First-principles data

compound	symmetry	method	result
Zr₂Ge₂SbTe	P4mm	DFT-r2SCAN	crystal density 7.43 g cm⁻³; decomposition energy ΔE_d (compound minus competing phases) 21 meV/atom; crystal binding energy relative to isolated atoms 4.74 eV/atom; N(E_F) 0.28 per eV per atom
CdCN₂	R3̄m	DFT-r2SCAN	E_f -0.02 eV/atom